[PBEsol] amorphous SiO₂ with 4.1 OH/nm², band of the Si-O stretch of OH bonded to Si (the higher in wavenumber of 2 such; one mode per cell) at the reacting site before the step O-H* + O-HfBr3* → (O)2HfBr2* + HBr (earlier: HfBr4 binds at O-H and loses Br as HBr), computational cell 1.5 nm² in area (remark: not checked against measurements; one small patch, and a learned potential made the glass): IR intensity per cell with the field normal to the surface = 28 km/mol